| compound | symmetry | case | method | remark | result |
|---|---|---|---|---|---|
| SnAlCuSe<sub>4</sub> | Imma | - | r2SCAN | - | optical reflectance for 589 nm light 29.02 %; n(589 nm) 3.233; 589 nm extinction coefficient 0.548; n(193 nm) 1.971; 193 nm extinction coefficient 2.341 |
| Ir3CuAl4 | P2/m | - | PBEsol | - | optical reflectance for 589 nm light 50.78 %; n(589 nm) 2.874; 589 nm extinction coefficient 2.889; n(193 nm) 2.034; 193 nm extinction coefficient 2.017 |
| AuRuTi<sub>4</sub> | P4/mmm | +2.4% [001] uniaxial strain | PBEsol | - | optical reflectance for 589 nm light 61.33 %; n(589 nm) 3.690; 589 nm extinction coefficient 4.021; n(193 nm) 1.146; 193 nm extinction coefficient 2.402 |
| GeMg<sub>4</sub>O<sub>5</sub> | I4/mmm | under 10 GPa pressure | PBEsol | doubtful | optical reflectance for 589 nm light 14.46 %; 589 nm extinction coefficient 0.476 |
| L12 TiPt3 | Pm-3m | -2% uniaxial strain along [110] | PBEsol | - | optical reflectance for 589 nm light 58.96 %; n(589 nm) 5.008; 589 nm extinction coefficient 3.566; n(193 nm) 1.225; 193 nm extinction coefficient 1.781 |
| Sn<sub>4</sub>InSr | Immm | - | PBEsol | - | optical reflectance for 589 nm light 73.17 %; n(589 nm) 2.355; 589 nm extinction coefficient 4.884; n(193 nm) 0.472; 193 nm extinction coefficient 2.011 |
| SnZnAg<sub>2</sub>STe<sub>3</sub> | Cm | - | LDA | - | optical reflectance for 589 nm light 29.54 %; n(589 nm) 3.159; 589 nm extinction coefficient 0.796; n(193 nm) 1.446; 193 nm extinction coefficient 2.084 |
| RePd6Au2 | C2/m | - | AM05 | - | optical reflectance for 589 nm light 68.80 %; n(589 nm) 2.823; 589 nm extinction coefficient 4.646; n(193 nm) 1.163; 193 nm extinction coefficient 1.584 |
| cobalt monoboride | Pnma | - | PBEsol | - | optical reflectance for 589 nm light 61.87 %; n(589 nm) 2.879; n(193 nm) 2.130 |
| Ni<sub>7</sub>W | P-6m2 | - | r2SCAN | - | optical reflectance for 589 nm light 64.24 %; n(589 nm) 3.981; 589 nm extinction coefficient 4.441; n(193 nm) 1.147; 193 nm extinction coefficient 1.794 |
| SnCdAg<sub>2</sub>Te<sub>4</sub> | I-42m | -2% [001] uniaxial strain | PBEsol | - | optical reflectance for 589 nm light 29.35 %; n(589 nm) 3.147; 589 nm extinction coefficient 0.787; n(193 nm) 1.210; 193 nm extinction coefficient 2.011 |
| 1T-silicon ditelluride | - | - | rev-vdW-DF2 | - | optical reflectance for 589 nm light 33.51 %; n(589 nm) 2.848; 589 nm extinction coefficient 1.526; n(193 nm) 1.349; 193 nm extinction coefficient 2.241 |
| AuRhTa | I4mm | - | MVS | - | optical reflectance for 589 nm light 46.38 %; n(589 nm) 4.495; 589 nm extinction coefficient 1.827; n(193 nm) 1.491; 193 nm extinction coefficient 2.220 |
| AlRbS<sub>2</sub> | C2/c | - | HSE06+BSE | - | optical reflectance for 589 nm light 11.77 %; n(589 nm) 2.045 |
| Ga<sub>6</sub>P<sub>2</sub>AsSb<sub>3</sub> | P3m1 | - | r2SCAN | - | optical reflectance for 589 nm light 37.45 %; n(589 nm) 4.109; 589 nm extinction coefficient 0.422; n(193 nm) 1.107; 193 nm extinction coefficient 2.609 |
| CePtPO | P4/nmm | - | PBEsol | - | optical reflectance for 589 nm light 30.82 %; n(589 nm) 1.485; 589 nm extinction coefficient 1.553; 193 nm extinction coefficient 1.568 |